B2GP-PLYP-D3(BJ)//ωB97X-D3(BJ) gives the formation of the Ti(SH)⁺/SH⁻ ion pair in electron collisions with free Ti(SH)2 molecules (remark: not checked against measurements) a thermodynamic threshold (T = 0 K) of 8.22 eV.

PBE0-D3(BJ)//ωB97X-D3(BJ) predicts that the gas-phase dissociative electron attachment e⁻ + ScCl3(NHMe2) → ScCl2(NHMe2) + Cl⁻ (remark: not checked against measurements) has a thermodynamic threshold (T = 0 K) of 1.79 eV.